r²SCAN run on Ga₂Al₃SeI₉ (space group P1, no. 1) finished: shear modulus = 3 GPa, Young's modulus = 7 GPa
r²SCAN+rVV10 run on BaCd₄S₅ (space group P-4m2, no. 115) finished: density = 4.87 g/cm³, energy above competing phases = 46 meV/atom, cohesive energy = 3.38 eV/atom
HSE run on MgIn₂GeAsP₃ (space group Cm, no. 8) finished: calculated band gap = 1.8 eV
r²SCAN+rVV10 run on Y₃AlTe₄Se₂ (space group Cmc2₁, no. 36) finished: energy of formation = -1.5 eV per atom